First-principles data

[harmonic transition-state theory on optB88-vdW//rev-vdW-DF2] cleavage of oxygen from surface-bound OSiO, with SiO and O both staying adsorbed, on RuAl(100) terminated by aluminum (remark: the same calculation in rev-vdW-DF2 missed its lab check on barriers): base-10 logarithm of the forward reaction rate constant in s⁻¹ at 200 °C = -2.2, base-10 logarithm of the forward reaction rate constant in s⁻¹ at 300 °C = 0.3, base-10 logarithm of the forward reaction rate constant in s⁻¹ at 400 °C = 2.1, base-10 logarithm of the per-site reverse rate constant in s⁻¹ at 300 °C and unit coverages = 9.1
[harmonic transition-state theory on r2SCAN+rVV10//rev-vdW-DF2] C₂H₅(ads) → CH₃CH(ads) + H(ads) on the Mo(111) surface (remark: the same calculation in rev-vdW-DF2 missed its lab check on barriers): base-10 logarithm of the forward reaction rate constant in s⁻¹ at 200 °C = 5.6, base-10 logarithm of the forward reaction rate constant in s⁻¹ at 300 °C = 6.9, base-10 logarithm of the forward reaction rate constant in s⁻¹ at 400 °C = 7.8, base-10 logarithm of the per-site reverse rate constant in s⁻¹ at 300 °C and unit coverages = 5.5
[harmonic transition-state theory on optB88-vdW//rev-vdW-DF2] reaction Rh(chd)* → Rh(cyclo[CH2CHCHCHCHCH])* + H* on Rh(211), chd: 1,3-cyclohexadiene (remark: the same calculation in rev-vdW-DF2 missed its lab check on barriers): base-10 logarithm of the forward reaction rate constant in s⁻¹ at 200 °C = 9.7, base-10 logarithm of the forward reaction rate constant in s⁻¹ at 300 °C = 10.3, base-10 logarithm of the forward reaction rate constant in s⁻¹ at 400 °C = 10.7, base-10 logarithm of the per-site reverse rate constant in s⁻¹ at 300 °C and unit coverages = 6.5
[harmonic transition-state theory on optB88-vdW//rev-vdW-DF2] CH₃NHC(ads) → CH₂NHC(ads) + H(ads) on the Ru(10-11) surface (remark: the same calculation in rev-vdW-DF2 missed its lab check on barriers): base-10 logarithm of the forward reaction rate constant in s⁻¹ at 200 °C = 5.0, base-10 logarithm of the forward reaction rate constant in s⁻¹ at 300 °C = 6.4, base-10 logarithm of the forward reaction rate constant in s⁻¹ at 400 °C = 7.3, base-10 logarithm of the per-site reverse rate constant in s⁻¹ at 300 °C and unit coverages = 6.7
[harmonic transition-state theory on RPBE//rev-vdW-DF2] the reaction AlBr2Cl* → AlBrCl* + Br* on Al/Sc-terminated Al3Sc(111): base-10 logarithm of the forward reaction rate constant in s⁻¹ at 200 °C = 10.8, base-10 logarithm of the forward reaction rate constant in s⁻¹ at 300 °C = 11.1, base-10 logarithm of the forward reaction rate constant in s⁻¹ at 400 °C = 11.3, base-10 logarithm of the per-site reverse rate constant in s⁻¹ at 300 °C and unit coverages = 9.0, log10 of the reactive sticking coefficient at 300 °C = 0.0
[harmonic transition-state theory on optB88-vdW//rev-vdW-DF2] reaction Ti(cyclo[CCHCHCHCH])* → Ti* + cyclo[CCHCHCHCH]* on Si-terminated C54-TiSi2(111) precovered with 2.2 Ti(Cp) per nm², slab area 1.82 × 10⁻¹⁴ cm² per cell (remark: the same calculation in rev-vdW-DF2 missed its lab check on clean surfaces' barriers; only an estimate, as no saddle converged): base-10 logarithm of the forward reaction rate constant in s⁻¹ at 200 °C = -7.5, base-10 logarithm of the forward reaction rate constant in s⁻¹ at 300 °C = -3.8, base-10 logarithm of the forward reaction rate constant in s⁻¹ at 400 °C = -1.2
[harmonic transition-state theory on r2SCAN+rVV10//rev-vdW-DF2] adsorbed HCl + adsorbed O → adsorbed OH + adsorbed Cl over Ir(111) (remark: the same calculation in rev-vdW-DF2 missed its lab check on barriers): log10 of the forward rate constant in s⁻¹ at 200 °C, per site at unit coverages = 11.0, log10 of the forward rate constant in s⁻¹ at 300 °C, per site at unit coverages = 11.1, log10 of the forward rate constant in s⁻¹ at 400 °C, per site at unit coverages = 11.1, base-10 logarithm of the per-site reverse rate constant in s⁻¹ at 300 °C and unit coverages = 4.1
[harmonic transition-state theory on RPBE//rev-vdW-DF2] *MoOBr₄ → *MoBr₄ + *O on t-MoSi₂(112) (tetragonal phase, Si-terminated) (remark: the surface itself rearranges; a lower path, on which other bonds change too, may exist; only an estimate, as no saddle converged): base-10 logarithm of the forward reaction rate constant in s⁻¹ at 200 °C = 5.6, base-10 logarithm of the forward reaction rate constant in s⁻¹ at 300 °C = 6.7, base-10 logarithm of the forward reaction rate constant in s⁻¹ at 400 °C = 7.6
[harmonic transition-state theory on RPBE//rev-vdW-DF2] reaction Al(hfac)I* → Al(hfac)* + I* on Al-terminated θ-CuAl2(001), hfac: hexafluoroacetylacetonate: base-10 logarithm of the forward reaction rate constant in s⁻¹ at 200 °C = 6.3, base-10 logarithm of the forward reaction rate constant in s⁻¹ at 300 °C = 7.6, base-10 logarithm of the forward reaction rate constant in s⁻¹ at 400 °C = 8.4, base-10 logarithm of the per-site reverse rate constant in s⁻¹ at 300 °C and unit coverages = 12.4
[harmonic transition-state theory on rev-vdW-DF2] the reaction Ti(C2H5)Br3* + H* → TiBr3* + C2H6* on Al-terminated Al3Ti(110) (remark: this method missed its lab check on barriers): log10 of the forward rate constant in s⁻¹ at 200 °C, per site at unit coverages = 4.7, log10 of the forward rate constant in s⁻¹ at 300 °C, per site at unit coverages = 6.2, log10 of the forward rate constant in s⁻¹ at 400 °C, per site at unit coverages = 7.4
[harmonic transition-state theory on optB88-vdW//rev-vdW-DF2] CCN(ads) → CN(ads) + C(ads) on Si-terminated CoSi₂(111) (remark: the same calculation in rev-vdW-DF2 missed its lab check on barriers): base-10 logarithm of the forward reaction rate constant in s⁻¹ at 200 °C = -0.5, base-10 logarithm of the forward reaction rate constant in s⁻¹ at 300 °C = 1.8, base-10 logarithm of the forward reaction rate constant in s⁻¹ at 400 °C = 3.5
[harmonic transition-state theory on RPBE//rev-vdW-DF2] reaction Mo((CH3)3CNH)(NH)* + H* → Mo(NH)* + (CH3)3CNH2* on Mo/N-terminated β-Mo2N(001) (remark: only an estimate, as no saddle converged): log10 of the forward rate constant in s⁻¹ at 200 °C, per site at unit coverages = -12.7, log10 of the forward rate constant in s⁻¹ at 300 °C, per site at unit coverages = -8.2, log10 of the forward rate constant in s⁻¹ at 400 °C, per site at unit coverages = -5.0
[harmonic transition-state theory on rev-vdW-DF2] CH₃CH(CH₂)CH₃ transfer from adsorbed Al(CH₃CH(CH₂)CH₃)F to the Al/Co-terminated CoAl(110) surface leaving adsorbed AlF (remark: this method missed its lab check on barriers): base-10 logarithm of the forward reaction rate constant in s⁻¹ at 200 °C = 9.4, base-10 logarithm of the forward reaction rate constant in s⁻¹ at 300 °C = 9.9, base-10 logarithm of the forward reaction rate constant in s⁻¹ at 400 °C = 10.2, base-10 logarithm of the per-site reverse rate constant in s⁻¹ at 300 °C and unit coverages = 7.0
[harmonic transition-state theory on optB88-vdW//rev-vdW-DF2] reaction SiN(C(CH3)(NCH(CH3)2))(CH(CH3)2)* → iPr-amd* + Si* on Cu(111), iPr-amd: N,N'-diisopropylacetamidinate (remark: the same calculation in rev-vdW-DF2 missed its lab check on barriers): base-10 logarithm of the forward reaction rate constant in s⁻¹ at 200 °C = 4.2, base-10 logarithm of the forward reaction rate constant in s⁻¹ at 300 °C = 5.6, base-10 logarithm of the forward reaction rate constant in s⁻¹ at 400 °C = 6.7, base-10 logarithm of the per-site reverse rate constant in s⁻¹ at 300 °C and unit coverages = 10.9